r²SCAN predicts that an O atom (bonded to 2 In and 1 Ga; 2.67 Å from the defect) at an O vacancy holding one H (charge +1; as H on metal; the missing O was bonded to 1 In, 2 Ga and 1 Zn; nearest metals Ga at 1.8 Å, Zn at 2.1 Å, In at 2.3 Å, Ga at 2.3 Å and Ga at 3.4 Å) in amorphous InGaZnO₄ (a-InGaZnO₄) (remark: such values missed their lab check; a learned potential made the glass) has a ¹⁷O NMR quadrupolar coupling parameter C_Q of 5.14 MHz and an EFG tensor asymmetry of 0.48.